Task: estimate the WC result for ordered PbS0.5Te0.5 (C2/m, #12) (remark: doubtful: it includes the strain energy of another functional's geometry).
Answer: total energy with respect to the I41/amd-ordered phase -36.23 meV per atom